{"compound": "Pb₃HgO₄", "space_group": "P4/mmm", "method": "rVV10", "remark": "doubtful", "mean Hg-site bond distance (CN = 2) [Å]": 2.338}